First-principles data

Formula	Case	Method	Valence band maximum below the vacuum level [eV]
Hf3Se5S	sheet, +0.8% biaxial strain in its plane	HSE06@PBE	6.21